Relaxed structures from a DFT study of C on P's site at the In core of the 30° Shockley partial in InP (F-43m)

They can include metastable forms and reference structures, such as a clean host or a free molecule. Learned potentials proposed many of the starting structures, and made any amorphous part.

The defect in the dipole's cell (CIn288P287, charge +3), relaxed in r2SCAN:
576
Lattice="22.3452 -20.4671 0.9988 21.172 20.4671 -0.9253 0 0 16.707" pbc="T T T"
P 13.007 9.777 -0.397
In 15.433 10.624 -0.281
In 29.935 10.598 -0.311
P 15.461 13.197 -0.27
P 17.901 6.387 -0.222
P 25.178 6.379 -0.168
In 20.32 7.225 -0.182
In 27.588 7.235 -0.199
P 20.289 9.781 -0.21
P 27.523 9.779 -0.244
In 22.704 10.625 -0.2
P 22.701 13.182 -0.174
In 17.892 14.035 -0.19
In 25.11 14.029 -0.203
P 22.818 2.968 -0.085
In 17.971 3.834 -0.143
In 25.211 3.83 -0.098
P 17.953 16.602 -0.111
P 25.128 16.585 -0.129
In 20.387 17.466 -0.082
In 15.863 0.438 0.044
P 13.525 -0.483 0.143
P 27.803 -0.455 0.087
P 20.558 -0.429 0.059
In 22.961 0.418 0.059
In 30.143 0.493 0.072
P 18.303 -3.827 0.211
P 25.578 -3.846 0.224
In 20.708 -2.982 0.183
In 13.55 -3.039 0.294
In 27.991 -3.011 0.278
P 30.52 -7.249 0.41
P 32.963 -3.776 0.415
In 11.178 -6.571 0.483
In 32.939 -6.378 0.507
P 11.228 -4.056 0.492
P 8.749 -7.32 0.624
In 6.349 -3.017 0.729
In 35.407 -3.001 0.793
P 6.386 -0.453 0.862
In 4.053 0.461 0.975
P 35.655 -0.416 1.103
P 42.911 -0.438 1.067
In 40.523 0.439 1.116
P 4.404 2.995 1.232
In 6.859 3.821 1.3
P 6.917 6.379 1.421
In 35.967 3.985 1.456
P 9.971 -0.642 1.627
P 35.911 6.498 1.604
In 9.357 7.185 1.622
In 33.531 0.755 1.684
P 11.894 2.916 1.719
In 11.793 10.641 1.674
P 33.55 3.228 1.766
P 14.247 6.376 1.77
P 16.654 9.786 1.817
P 31.152 9.771 1.761
In 14.305 3.818 1.851
In 28.792 3.883 1.944
P 21.535 6.377 1.915
P 28.829 6.418 1.88
In 16.671 7.223 1.855
In 23.946 7.225 1.911
P 23.911 9.779 1.887
In 19.077 10.626 1.876
In 26.32 10.625 1.854
P 19.093 13.188 1.899
P 26.309 13.18 1.872
In 21.512 14.038 1.922
P 19.19 2.975 1.967
P 26.428 2.97 1.996
In 21.598 3.824 1.992
In 31.29 7.212 1.99
P 21.563 16.599 2.002
In 23.98 17.463 1.984
In 12.243 0.404 2.144
In 21.941 -16.613 2.225
P 16.959 -0.427 2.194
P 24.196 -0.444 2.155
P 31.401 -0.421 2.194
In 19.36 0.427 2.152
In 26.581 0.427 2.157
P 19.52 -17.476 2.26
P 21.997 -14.059 2.323
In 24.419 -13.212 2.335
In 21.993 -6.392 2.347
P 21.935 -3.837 2.276
In 17.106 -2.98 2.305
In 24.343 -2.996 2.296
In 17.161 -13.167 2.4
P 24.443 -10.652 2.372
P 17.195 -10.624 2.42
In 19.606 -9.786 2.372
In 26.864 -9.815 2.423
P 19.583 -7.233 2.359
P 26.86 -7.248 2.398
In 14.753 -6.402 2.447
P 14.713 -3.847 2.409
P 29.25 -3.836 2.393
In 29.279 -6.412 2.479
In 9.962 -3.106 2.473
In 31.67 -2.996 2.458
P 31.724 -10.701 2.571
In 12.366 -9.81 2.582
P 12.359 -7.265 2.607
P 34.16 -7.24 2.617
In 7.541 -6.448 2.711
In 36.592 -6.418 2.809
P 7.56 -3.896 2.768
In 7.817 0.42 2.796
P 36.642 -3.836 2.88
In 39.095 -3.012 2.978
P 2.955 -0.443 3.08
In 0.571 0.435 3.122
P 39.284 -0.446 3.181
In 36.944 0.507 3.213
P 8.133 2.92 3.373
P 37.097 3.036 3.522
In 10.593 3.712 3.747
P 10.583 6.298 3.733
In 34.451 7.196 3.676
In 32.302 4.301 3.818
C 32.355 6.487 3.788
In 13.002 7.195 3.841
P 13.006 9.774 3.78
In 29.948 10.657 3.834
P 27.54 9.791 3.927
In 15.431 10.623 3.896
P 15.456 13.196 3.905
P 15.531 2.968 3.977
P 30.06 3.066 4.016
In 17.956 3.817 4.038
P 17.893 6.375 3.956
P 25.163 6.383 4.001
In 20.313 7.222 3.996
In 27.567 7.235 3.95
P 20.289 9.781 3.967
In 22.704 10.63 3.976
P 22.716 13.191 4.002
In 17.886 14.032 3.987
In 25.129 14.048 3.972
P 25.187 16.61 4.047
P 22.821 2.968 4.089
In 25.212 3.834 4.074
P 17.941 16.598 4.065
In 20.37 17.457 4.097
P 20.597 -0.44 4.231
In 15.667 0.423 4.243
In 22.986 0.42 4.232
In 30.156 0.535 4.244
P 23.124 -17.477 4.31
In 25.552 -16.618 4.326
P 27.816 -0.432 4.264
In 18.345 -16.589 4.359
P 25.62 -14.062 4.427
In 20.797 -13.193 4.416
P 23.214 -7.237 4.441
In 18.365 -6.404 4.45
P 18.319 -3.848 4.385
P 25.583 -3.837 4.4
In 20.719 -2.994 4.359
P 13.227 -0.436 4.369
P 18.381 -14.041 4.455
In 28.049 -13.224 4.5
P 28.084 -10.659 4.522
P 20.813 -10.638 4.456
In 15.961 -9.827 4.518
In 23.229 -9.796 4.456
P 15.965 -7.269 4.515
In 25.631 -6.401 4.475
In 13.478 -2.986 4.474
In 27.997 -2.993 4.454
P 13.57 -10.715 4.615
In 30.511 -9.827 4.639
P 30.522 -7.245 4.585
P 32.968 -3.774 4.59
In 11.115 -6.353 4.666
In 32.941 -6.376 4.682
P 11.059 -3.764 4.684
P 8.738 -7.261 4.793
In 6.436 -3.011 4.899
In 35.413 -3.004 4.966
P 6.723 -0.448 4.989
In 4.278 0.42 5.121
P 42.858 -0.447 5.25
P 35.671 -0.42 5.269
In 40.486 0.444 5.293
P 4.439 2.974 5.398
In 6.882 3.804 5.457
In 35.967 3.975 5.641
P 6.927 6.369 5.584
In 31.308 7.207 5.617
P 35.916 6.493 5.678
In 33.531 0.748 5.79
P 33.536 3.222 5.836
In 9.361 7.186 5.791
In 11.793 10.643 5.85
P 11.844 2.881 5.927
P 31.156 9.765 5.88
In 14.276 3.787 6.04
P 14.234 6.354 5.952
P 28.851 6.427 6.002
In 16.66 7.212 6.031
P 16.65 9.777 5.993
In 26.318 10.622 6.013
P 19.195 2.975 6.14
In 28.789 3.894 6.076
P 21.535 6.377 6.091
In 23.944 7.224 6.085
P 23.909 9.777 6.062
In 19.073 10.622 6.052
P 19.092 13.186 6.074
P 26.302 13.174 6.053
In 21.512 14.039 6.094
In 23.983 17.472 6.144
P 26.428 2.974 6.17
In 21.602 3.825 6.164
P 21.567 16.6 6.17
P 16.978 -0.436 6.291
P 24.194 -0.442 6.341
In 19.37 0.426 6.288
In 26.579 0.431 6.333
P 19.512 -17.474 6.434
In 21.932 -16.608 6.403
P 31.41 -0.418 6.361
P 21.992 -14.055 6.497
In 17.165 -13.165 6.536
In 24.412 -13.203 6.512
P 24.441 -10.645 6.547
In 19.606 -9.785 6.548
P 19.582 -7.232 6.542
In 21.994 -6.392 6.526
P 14.714 -3.856 6.532
P 21.935 -3.836 6.461
In 17.105 -2.988 6.459
In 24.344 -2.995 6.473
P 17.195 -10.622 6.6
In 26.864 -9.811 6.602
P 26.861 -7.245 6.574
In 14.759 -6.409 6.597
P 29.253 -3.834 6.566
In 31.673 -2.993 6.63
In 12.107 0.397 6.564
P 31.725 -10.701 6.744
In 12.366 -9.813 6.672
P 12.362 -7.27 6.691
In 29.281 -6.41 6.654
P 34.16 -7.239 6.793
In 7.535 -6.461 6.903
In 9.928 -3.104 6.913
In 36.593 -6.421 6.986
P 7.53 -3.914 6.992
P 36.644 -3.84 7.056
In 39.096 -3.014 7.158
P 2.979 -0.431 7.174
In 0.585 0.436 7.249
In 7.677 0.436 7.223
P 39.28 -0.45 7.369
In 36.936 0.493 7.392
P 8.088 2.956 7.575
P 9.931 -0.632 7.738
P 37.101 3.022 7.696
In 34.763 7.311 7.815
In 10.56 3.731 7.943
P 10.574 6.312 7.911
P 32.346 6.509 7.898
In 32.333 3.996 7.974
In 12.998 7.199 8.018
P 13.007 9.777 7.956
In 29.938 10.594 7.976
P 17.9 6.388 8.133
In 27.589 7.235 8.083
P 20.288 9.782 8.144
P 27.526 9.78 8.096
In 15.433 10.623 8.072
P 15.46 13.197 8.081
In 25.11 14.03 8.149
P 15.56 2.972 8.15
P 30.006 3.021 8.179
In 17.971 3.835 8.21
In 25.21 3.832 8.248
P 25.179 6.38 8.167
In 20.319 7.226 8.172
In 22.703 10.625 8.151
P 22.701 13.182 8.18
In 17.891 14.035 8.163
P 17.953 16.602 8.242
P 25.128 16.585 8.226
P 22.818 2.969 8.267
In 20.387 17.466 8.272
P 27.802 -0.454 8.437
P 20.558 -0.429 8.411
In 15.863 0.438 8.397
In 22.961 0.419 8.41
In 30.141 0.496 8.413
P 23.13 -17.478 8.477
In 18.348 -16.589 8.535
In 25.56 -16.621 8.485
In 20.708 -2.981 8.535
P 13.525 -0.483 8.496
P 25.623 -14.064 8.592
P 18.367 -14.041 8.613
In 20.788 -13.196 8.588
P 20.813 -10.642 8.631
In 23.228 -9.801 8.635
P 23.214 -7.242 8.618
In 18.366 -6.382 8.627
P 18.303 -3.827 8.563
P 25.579 -3.846 8.576
In 13.55 -3.039 8.645
In 27.992 -3.01 8.63
In 28.055 -13.237 8.668
P 28.084 -10.668 8.696
In 15.981 -9.778 8.693
P 15.959 -7.227 8.695
In 25.629 -6.407 8.651
P 13.572 -10.609 8.781
In 30.511 -9.832 8.815
P 30.52 -7.25 8.761
In 11.177 -6.57 8.83
P 11.228 -4.055 8.844
P 32.966 -3.777 8.766
In 32.939 -6.38 8.858
P 8.75 -7.323 8.959
In 6.349 -3.017 9.085
In 35.415 -3.02 9.144
P 6.385 -0.453 9.218
In 4.053 0.461 9.33
P 42.908 -0.437 9.42
P 35.682 -0.44 9.454
In 40.519 0.439 9.466
P 4.402 2.995 9.586
In 6.858 3.82 9.654
In 35.984 3.959 9.808
P 6.915 6.378 9.775
P 35.974 6.48 9.889
P 9.971 -0.642 9.982
In 33.539 0.691 9.999
In 9.356 7.184 9.976
In 31.156 7.294 10.036
In 11.792 10.639 10.027
P 11.894 2.915 10.073
P 33.564 3.17 10.062
P 14.248 6.376 10.124
P 31.143 9.829 10.083
In 14.305 3.817 10.205
P 28.772 6.408 10.198
In 16.672 7.224 10.21
P 16.654 9.787 10.171
P 23.913 9.778 10.237
In 19.078 10.626 10.23
In 26.322 10.624 10.193
P 26.311 13.178 10.223
P 19.192 2.977 10.321
P 26.424 2.968 10.345
In 21.6 3.825 10.344
In 28.791 3.869 10.266
P 21.542 6.379 10.266
In 23.955 7.225 10.254
P 19.092 13.189 10.253
In 21.512 14.038 10.276
In 23.979 17.462 10.338
P 21.562 16.599 10.356
P 16.96 -0.425 10.547
P 24.192 -0.444 10.507
P 31.393 -0.436 10.537
In 12.243 0.403 10.498
In 19.361 0.429 10.505
In 26.577 0.423 10.505
P 19.518 -17.476 10.609
In 21.94 -16.613 10.576
P 21.935 -3.836 10.629
In 24.342 -2.997 10.647
P 21.991 -14.058 10.669
In 17.216 -13.163 10.727
In 24.415 -13.214 10.685
P 24.44 -10.654 10.724
In 19.614 -9.782 10.722
P 19.586 -7.23 10.711
In 21.996 -6.391 10.699
P 29.247 -3.843 10.745
In 17.107 -2.977 10.656
P 17.203 -10.62 10.768
In 26.862 -9.818 10.776
P 26.857 -7.252 10.751
In 14.755 -6.397 10.796
In 29.278 -6.418 10.831
P 14.714 -3.843 10.761
In 9.963 -3.108 10.826
In 31.669 -3.01 10.809
P 31.723 -10.703 10.924
In 12.382 -9.806 10.906
P 12.36 -7.262 10.957
P 34.16 -7.242 10.97
In 7.546 -6.459 11.055
P 7.562 -3.905 11.119
In 36.594 -6.427 11.164
P 36.647 -3.847 11.235
In 7.817 0.419 11.151
In 39.097 -3.015 11.332
P 2.953 -0.444 11.434
P 39.289 -0.449 11.537
In 0.569 0.436 11.476
In 36.946 0.494 11.569
P 8.132 2.919 11.727
P 37.106 3.026 11.877
In 34.777 7.292 12.004
In 10.592 3.711 12.101
P 10.583 6.298 12.086
P 13.006 9.774 12.134
In 32.32 3.978 12.171
P 32.357 6.494 12.151
In 13.001 7.195 12.195
In 29.934 10.653 12.186
P 15.533 2.969 12.331
P 17.899 6.377 12.31
In 20.321 7.222 12.35
In 27.561 7.248 12.296
P 20.292 9.781 12.321
P 27.532 9.795 12.279
In 15.431 10.622 12.251
In 22.709 10.629 12.329
P 15.456 13.195 12.262
In 17.885 14.031 12.341
In 25.132 14.045 12.325
P 22.824 2.97 12.443
P 29.998 3.007 12.368
In 17.957 3.818 12.392
In 25.216 3.832 12.428
P 25.164 6.382 12.352
P 22.718 13.189 12.356
P 17.941 16.597 12.42
P 25.188 16.607 12.401
In 20.37 17.457 12.451
P 27.793 -0.458 12.616
P 20.599 -0.435 12.584
In 15.669 0.424 12.597
In 22.988 0.422 12.586
In 30.136 0.479 12.598
P 23.121 -17.476 12.663
In 18.356 -16.589 12.713
In 25.55 -16.619 12.679
P 18.324 -3.836 12.739
In 20.724 -2.987 12.713
P 13.228 -0.436 12.723
P 25.615 -14.062 12.78
P 18.389 -14.04 12.808
In 20.806 -13.194 12.77
P 20.812 -10.639 12.81
In 23.229 -9.799 12.81
P 23.21 -7.24 12.795
In 18.38 -6.389 12.803
In 25.627 -6.409 12.828
P 25.574 -3.847 12.753
In 13.478 -2.986 12.828
In 27.987 -3.014 12.808
In 28.044 -13.226 12.854
P 28.081 -10.661 12.876
In 16.004 -9.787 12.871
P 15.977 -7.241 12.868
P 30.521 -7.248 12.939
P 32.968 -3.778 12.944
P 13.602 -10.644 12.966
In 30.51 -9.83 12.993
In 11.118 -6.357 13.019
In 32.94 -6.38 13.036
P 11.06 -3.768 13.037
P 8.74 -7.266 13.146
In 6.439 -3.018 13.252
In 35.418 -3.018 13.322
P 6.724 -0.454 13.343
In 4.279 0.418 13.474
P 35.69 -0.437 13.632
P 42.858 -0.446 13.604
In 40.486 0.445 13.651
P 4.438 2.973 13.751
In 6.881 3.804 13.811
P 6.926 6.369 13.937
In 35.987 3.96 13.995
P 35.973 6.481 14.086
In 9.36 7.186 14.144
In 33.545 0.69 14.186
In 11.793 10.642 14.204
P 11.844 2.881 14.28
P 33.568 3.169 14.25
P 14.235 6.354 14.305
In 31.156 7.295 14.292
P 16.651 9.777 14.347
P 31.141 9.829 14.266
In 14.277 3.787 14.393
P 21.544 6.378 14.446
P 28.77 6.406 14.387
In 16.662 7.211 14.384
In 23.956 7.223 14.447
P 23.911 9.775 14.417
In 19.075 10.622 14.405
In 26.318 10.62 14.379
P 19.093 13.186 14.427
P 26.304 13.171 14.408
In 21.513 14.038 14.447
P 19.197 2.977 14.494
P 26.423 2.967 14.527
In 21.604 3.825 14.519
In 28.79 3.867 14.461
P 21.567 16.599 14.523
In 23.984 17.471 14.497
P 16.979 -0.434 14.645
In 19.372 0.427 14.643
P 24.19 -0.445 14.696
P 31.396 -0.436 14.718
In 26.575 0.422 14.691
P 19.512 -17.473 14.792
In 21.933 -16.608 14.758
P 21.934 -3.836 14.815
In 17.105 -2.985 14.814
In 24.342 -2.998 14.828
P 21.987 -14.054 14.859
In 17.216 -13.163 14.915
In 24.409 -13.204 14.869
P 24.439 -10.647 14.902
In 19.614 -9.782 14.906
P 19.585 -7.229 14.896
P 26.857 -7.249 14.929
In 21.996 -6.392 14.881
P 14.714 -3.853 14.887
P 29.246 -3.843 14.921
In 12.107 0.396 14.918
P 17.203 -10.619 14.958
In 26.862 -9.815 14.956
P 12.363 -7.271 15.047
In 14.76 -6.405 14.956
In 29.278 -6.418 15.009
In 31.667 -3.009 14.986
P 31.724 -10.701 15.098
In 12.381 -9.814 15.054
P 34.159 -7.239 15.149
In 7.54 -6.471 15.264
In 36.592 -6.421 15.344
P 7.532 -3.922 15.346
In 9.929 -3.107 15.267
P 36.642 -3.84 15.419
In 39.094 -3.015 15.514
P 2.979 -0.432 15.527
In 0.586 0.436 15.603
In 7.678 0.436 15.574
P 39.283 -0.45 15.728
In 36.941 0.496 15.762
P 8.089 2.955 15.927
P 9.932 -0.633 16.09
P 37.104 3.025 16.063
In 34.764 7.31 16.203
In 10.561 3.732 16.296
P 10.574 6.313 16.264
In 32.335 3.998 16.365
P 32.351 6.512 16.401
In 12.998 7.199 16.37
P 15.56 2.972 16.504
P 30.008 3.019 16.555
P 23.131 -17.478 16.831
In 25.561 -16.622 16.839
In 18.35 -16.587 16.896
P 25.624 -14.064 16.947
P 18.369 -14.04 17.006
In 20.789 -13.196 16.957
In 28.055 -13.237 17.022
P 20.813 -10.642 16.99
In 23.229 -9.8 16.991
P 23.213 -7.242 16.973
In 18.366 -6.383 16.982
In 25.629 -6.407 17.006
P 28.084 -10.668 17.051
In 15.981 -9.778 17.052
P 15.958 -7.227 17.05
P 13.572 -10.609 17.154
In 30.511 -9.832 17.169
